compound, symmetry, system, theory, remark, result
wurtzite GaN, -, "Fe_{Ga}–Li_{Ga}, charge -2, spin 5/2, about Cs symmetry, nucleus: N with 3 Ga at 1.93 to 1.94 Å and 1 Fe at 2.02 Å, 2.02 Å from the atom with the most spin", HSE06, -, ¹⁴N A-tensor eigenvalue of smallest magnitude 4.97 MHz; ¹⁴N HFC principal value Aii (second largest in magnitude) 5.13 MHz; ¹⁴N HFC tensor principal value of greatest magnitude 8.10 MHz; core-polarization contribution to the ¹⁴N isotropic hyperfine coupling constant -1.22 MHz
one N atom on free-standing monolayer h-BN with an O-substituted single B vacancy (its 3 rim atoms replaced by O), -, at a site where it displaces an atom of the sheet, r²SCAN+rVV10, bonds of the sheet break open, distance from the midplane of the sheet 0.38 Å; lateral distance from the defect center 1.61 Å; d_min(guest N–sheet O) 1.31 Å; d_min(guest N–sheet B) 1.47 Å
perovskite BaZrO3 with 2 Y substituting for Ba and 1 Ba vacancy per 8 formula units, -, "minimum-energy configuration among those tried, full stress relaxation, space group 25, pseudocubic axes a ≤ b ≤ c", PBEsol, "the same calculation in r2SCAN+rVV10 missed its lab check; the cell is polar, so this may be a frozen ferroelectric's response", wavenumber of the soft transverse optical phonon polarised along a 225 cm-1; soft-mode wavenumber along b 228 cm-1; soft-mode frequency ωs in the c direction 196 cm-1; proportion of the ionic dielectric response along a arising from the soft phonon 0.18; proportion of the ionic dielectric response along b arising from the soft phonon 0.20; soft-mode fraction of the ionic dielectric constant along c 0.25
reaction Mo(CH2CHCH2)Cp(CO)2* → Mo(CH2CHCH2)(CO)2* + (Cp)* on Mo(321) precovered with 10.8 O per nm², -, cell cross-section 1.67 nm^2, optB88-vdW//rev-vdW-DF2, "the same calculation in rev-vdW-DF2 missed its lab check on clean surfaces' barriers; the barrier may be far too high, as the path may not begin at the reactant's lowest pose; the layer rearranges into a higher form than its reference, and a lower one may exist; the path may rise further; any barrier to entering the layer is left out; only an estimate, as no saddle converged", "transition-state level on the energy profile, with the gas-phase reactant as zero 0.37 eV"
diamond cubic Si, "Fd-3m, No. 227", "Au_{Si}–Bi_{Si}, M_tot = 3 μ_B at q = +1, M_tot = 2 μ_B at q = 0, metastable state at q = 0", DD-r²SCAN, "the spin is unsure; from an extrapolated curve; such barriers missed their lab check, and real ones can be far lower", classical electron capture barrier at charge +1 from the configuration coordinate diagram 2.12 eV
w-AlN, -, "B_{Al}–N_{i}, charge +1, spin 1, about Cs symmetry, nucleus: Al with 4 N at 1.87 to 1.90 Å, 4.2 Å from the atom with the most spin, mean of 2 alike", PBEsol on HSE06 geometries, the ground state is unsure; the isotropic part lacks core polarization, ²⁷Al isotropic hyperfine coupling constant 9.03 MHz; axial part b of the aluminum-27 hyperfine interaction (A∥ = A_iso + 2b) 1.08 MHz
metathesis reaction Nb(CH3)3Cl2 + BH3 → NbH(CH3)2Cl2 + BH2CH3 in the gas phase, -, -, ωB97X-D3(BJ), -, ΔS_rxn at 298 K and 1 bar 28.7 J/(mol K); change in zero-point energy on reaction 3.7 kJ/mol
the reaction NiCp(NO)* → Ni(Cp)* + NO* on Ni/Si-terminated NiSi(111) precovered with 2.6 Si per nm², -, 1.16 nm² cell, r²SCAN+rVV10//rev-vdW-DF2, the same calculation in rev-vdW-DF2 missed its lab check on clean surfaces' barriers, "transition-state level on the energy profile, with the gas-phase reactant as zero -2.11 eV; coverage-induced shift of the transition-state energy from its clean-surface value, both relative to the gas phase 0.80 eV"